Simulation summary

With r2SCAN+rVV10, we obtain for TaI5 (P-1) an E_f of -0.53 eV atom⁻¹. In the lab, TaI5 (phase not stated) shows a formation enthalpy of -79.7 kcal/mol (298 K). With HSE06, we obtain for Ba2Pd3O4Cl2 (I4/mmm) a calculated electronic band gap of 0.29 eV.